{"formula": "MgCd4S2Te3", "sg": "R3m", "xc": "PBEsol", "remark": "doubtful: the gap is so narrow that the bands may be crossed or inverted", "calculated bandgap energy [eV]": 0.07}
{"formula": "Ba4Cu4Co2O4Se3S", "sg": "Amm2, No. 38", "xc": "r²SCAN", "remark": "doubtful", "cell volume per atom [Å³ per atom]": 18.1}